We ran r²SCAN on orthorhombic CaIrSn2 [Cmcm] and found that its elastic stiffness constant C44 is 46.7 GPa, its elastic stiffness constant C55 is 76.6 GPa and its elastic stiffness constant C66 is 40.4 GPa.